Simulation summary

Crystal & Case & Functional & Remark & 0 K thermochemical threshold energy [eV] \\
\hline
gas-phase dissociative ionization e⁻ + B(NH2)(NHtBu)2 → B(NH2)(NHtBu) + NHtBu⁺ (rearranged) + 2 e⁻ & - & r2SCAN-D4//ωB97X-D3(BJ) & not checked against measurements & 9.58 \\
gas-phase dissociative ionization e⁻ + Hf(OMe)4(SMe2) → Hf(OMe)4⁺ + Me2S + 2 e⁻ & - & PBE0-D3(BJ)//ωB97X-D3(BJ) & not checked against measurements & 9.34 \\
the gas-phase dissociative ionization e⁻ + Co(iPr-amd)2 → Co(iPr-amd) + iPr-amd⁺ (rearranged) + 2 e⁻ & iPr-amd: N,N'-diisopropylacetamidinato & PBE0-D3(BJ)//ωB97X-D3(BJ) & not checked against measurements & 9.81 \\
gas-phase ion-pair formation e⁻ + BCl2(NMe2) → BCl2⁻ + NMe2⁺ (rearranged) + e⁻ & - & CCSD(T)//ωB97X-D3(BJ) & not checked against measurements & 9.70 \\
gas-phase ion-pair formation e⁻ + Co(CO)2(NO)(NCMe) → Co(CO)(NO)(NCMe)⁻ (rearranged) + CO⁺ + e⁻ & NCMe: acetonitrile & r2SCAN-D4//ωB97X-D3(BJ) & not checked against measurements; the double hybrid and the other functionals disagree & 14.25 \\
gas-phase dissociative electron attachment e⁻ + Cu(nacnac)(PF3) → Cu(nacnac) + PF3⁻ & nacnac: N,N'-dimethyl-2,4-pentanediiminato & ωB97M-V//ωB97X-D3(BJ) & not checked against measurements & 1.54 \\
gas-phase dissociative ionization e⁻ + YCl2(NEt2) → YCl(NEt2)⁺ (rearranged) + Cl + 2 e⁻ & - & PBE0-D3(BJ)//ωB97X-D3(BJ) & not checked against measurements & 10.78 \\
the gas-phase dissociative ionization e⁻ + AlMe2(OPh) → AlMe(OPh)⁺ (rearranged) + CH3 + 2 e⁻ & - & CCSD(T)//ωB97X-D3(BJ) & not checked against measurements & 9.94 \\
gas-phase dissociative electron attachment e⁻ + Sc(SiMe3)Cl2 → ScCl2 + SiMe3⁻ & - & CCSD(T)//ωB97X-D3(BJ) & not checked against measurements & 1.72 \\
gas-phase DI process e⁻ + LaCl$_{3}$(C4H8O) → LaCl$_{2}$(C4H8O)⁺ + Cl + 2 e⁻ & thf: tetrahydrofuran & PBE0-D3(BJ)//ωB97X-D3(BJ) & not checked against measurements & 10.42 \\
gas-phase dissociative ionization e⁻ + Zn(Me-amd) → Zn + Me-amd⁺ (rearranged) + 2 e⁻ & Me-amd: N,N'-dimethylacetamidinato & CCSD(T)//ωB97X-D3(BJ) & not checked against measurements & 9.64 \\
the gas-phase dissociative electron attachment e⁻ + VH(NHMe)3 → V(NHMe)3⁻ + H & - & ωB97M-V//ωB97X-D3(BJ) & not checked against measurements & 1.89 \\